{"formula": "Si-Ge oxidation reaction of Si(GeH₃)(OH)F-GeH₃ (a molecular model of SiGe) with aqueous peroxyacetic acid", "case": "reactants plus 3 explicit H2O, etchant conc. 1 M, multistep oxidative route", "xc": "ωB97M-V/SMD//B3LYP-D4", "remark": "this method missed its lab check; ωB97M-V's barriers for Ge and SiGe are far above those from measured etch rates", "ΔG‡ component at 25 °C from the electronic energy in vacuum [kJ/mol]": -0.8, "solvation contribution to the Gibbs free energy of activation (implicit solvent, 25 °C) [kJ/mol]": 2.6, "ΔZPE‡ at 25 °C [kJ/mol]": 5.1, "thermal enthalpy term in the activation free energy at 25 °C [kJ/mol]": -2.2, "activation entropy term −TΔS‡ at 25 °C [kJ/mol]": 60.9}
{"formula": "MoO₂(OH)–OMoO₂OH + H₃O⁺(aq) (Mo–O acid hydrolysis, MoO₃ cluster model)", "case": "1 M etchant, +6 explicit H2O, hydrolytic cleavage", "xc": "ωB97M-V/SMD//B3LYP-D4", "remark": "this method missed its lab check; the metal has fewer neighbors than in many solids, so may react far more easily than its film; the metal may hold too few waters; ωB97M-V's barriers on metals are below measured ones; forms with a further bridge, which can be much lower, were left out", "ΔG‡ component at 25 °C from the electronic energy in vacuum [kJ/mol]": 37.8, "solvation contribution to the Gibbs free energy of activation (implicit solvent, 25 °C) [kJ/mol]": 9.0, "ΔZPE‡ at 25 °C [kJ/mol]": -7.1, "thermal enthalpy term in the activation free energy at 25 °C [kJ/mol]": -1.1, "activation entropy term −TΔS‡ at 25 °C [kJ/mol]": -0.5}
{"formula": "cleavage by aqueous HCl of the Ti–N bond in a TiF₃-NHTi(OH)₃ cluster modeling the oxidized surface of titanium nitride", "case": "pathway with the new ligand coordinating to the metal first, 3 additional explicit waters, preformed etchant complex at 1 mol/L", "xc": "ωB97M-V/SMD//B3LYP-D4", "remark": "this method missed its lab check; the metal has fewer neighbors than in many solids, so may react far more easily than its film; the metal may hold too few waters; ωB97M-V's barriers on metals are below measured ones; forms with a further bridge, which can be much lower, were left out", "ΔG‡ component at 25 °C from the electronic energy in vacuum [kJ/mol]": 44.9, "solvation contribution to the Gibbs free energy of activation (implicit solvent, 25 °C) [kJ/mol]": -0.1, "ΔZPE‡ at 25 °C [kJ/mol]": -5.8, "thermal enthalpy term in the activation free energy at 25 °C [kJ/mol]": 1.3, "activation entropy term −TΔS‡ at 25 °C [kJ/mol]": -2.3}
{"formula": "Sn-O bond breaking by HCl(aq) in SnO₂ modeled as a Sn(OH)₂F-OSn(OH)₃ cluster", "case": "pathway with the new ligand coordinating to the metal first, 3 additional explicit waters, preformed etchant complex at 1 mol/L", "xc": "ωB97M-V/SMD//B3LYP-D4", "remark": "this method missed its lab check; the metal has fewer neighbors than in many solids, so may react far more easily than its film; the metal may hold too few waters; ωB97M-V's barriers on metals are below measured ones; forms with a further bridge, which can be much lower, were left out", "ΔG‡ component at 25 °C from the electronic energy in vacuum [kJ/mol]": 34.9, "solvation contribution to the Gibbs free energy of activation (implicit solvent, 25 °C) [kJ/mol]": 15.2, "ΔZPE‡ at 25 °C [kJ/mol]": -1.6, "thermal enthalpy term in the activation free energy at 25 °C [kJ/mol]": -1.9, "activation entropy term −TΔS‡ at 25 °C [kJ/mol]": 3.2}
{"formula": "aqueous cleavage of the Si-C bond of the corner unit Si(OH)-CH₂ of the Si₄(CH₂)₆ cage, H-terminated at its other corners (cluster model of SiC), by OH⁻", "case": "extra explicit waters: 3, etchant: 1 M, mechanism: associative", "xc": "ωB97M-V/SMD//B3LYP-D4", "remark": "this method missed its lab check", "ΔG‡ component at 25 °C from the electronic energy in vacuum [kJ/mol]": -24.7, "solvation contribution to the Gibbs free energy of activation (implicit solvent, 25 °C) [kJ/mol]": 85.9, "ΔZPE‡ at 25 °C [kJ/mol]": 9.3, "thermal enthalpy term in the activation free energy at 25 °C [kJ/mol]": -0.3, "activation entropy term −TΔS‡ at 25 °C [kJ/mol]": 55.3}
{"formula": "F⁻-induced cleavage of the Si-C bond of SiF₃-CH₂NH₂ in water (cluster model of an as-deposited or plasma-treated low-k film)", "case": "extra explicit waters: 3, etchant: 1 M, mechanism: associative", "xc": "ωB97M-V/SMD//B3LYP-D4", "remark": "this method missed its lab check", "ΔG‡ component at 25 °C from the electronic energy in vacuum [kJ/mol]": 87.9, "solvation contribution to the Gibbs free energy of activation (implicit solvent, 25 °C) [kJ/mol]": 32.5, "ΔZPE‡ at 25 °C [kJ/mol]": -9.7, "thermal enthalpy term in the activation free energy at 25 °C [kJ/mol]": -1.1, "activation entropy term −TΔS‡ at 25 °C [kJ/mol]": 2.9}
{"formula": "aq. HO₂⁻ oxidation of SiH₂(SiH₃)-SiH₃ (Si-Si bond, Si cluster model)", "case": "reactants plus 6 explicit H2O, etchant conc. 1 M, multistep oxidative route", "xc": "ωB97M-V/SMD//B3LYP-D4", "remark": "this method missed its lab check", "ΔG‡ component at 25 °C from the electronic energy in vacuum [kJ/mol]": -51.4, "solvation contribution to the Gibbs free energy of activation (implicit solvent, 25 °C) [kJ/mol]": 55.0, "ΔZPE‡ at 25 °C [kJ/mol]": 5.6, "thermal enthalpy term in the activation free energy at 25 °C [kJ/mol]": 2.9, "activation entropy term −TΔS‡ at 25 °C [kJ/mol]": 46.0}
{"formula": "Zr(OH)₃-NHZr(OH)₃ + H₂O₂ reaction (aq, Zr–N cleavage, O–O retained, cluster model of oxidized Zr nitride surface)", "case": "3 extra explicit H2O, [etchant] = 1 M, incoming ligand coordinates to the metal first", "xc": "ωB97M-V/SMD//B3LYP-D4", "remark": "this method missed its lab check; the metal has fewer neighbors than in many solids, so may react far more easily than its film; the metal may hold too few waters; ωB97M-V's barriers on metals are below measured ones; forms with a further bridge, which can be much lower, were left out", "ΔG‡ component at 25 °C from the electronic energy in vacuum [kJ/mol]": 64.5, "solvation contribution to the Gibbs free energy of activation (implicit solvent, 25 °C) [kJ/mol]": -2.7, "ΔZPE‡ at 25 °C [kJ/mol]": -5.1, "thermal enthalpy term in the activation free energy at 25 °C [kJ/mol]": -1.9, "activation entropy term −TΔS‡ at 25 °C [kJ/mol]": 3.8}